Computed values

## rocksalt MgSe (Fm-3m), Mn at the Mg position, on 1 of 27 sublattice sites
DFT-PBEsol results
net μ_spin per cell: 5 Bohr magnetons
maximum spin magnetic moment on a single atom: 4.376 Bohr magnetons

## trigonal Hf3PtCu2Zn3 (P31m), neutral Cu-on-Hf antisite, 27-site supercell, all Δμ = 0 relative to the elemental phases
DFT-HSE06 results
remark: doubtful: it includes the strain energy of another functional's geometry
formation enthalpy: 1.51 eV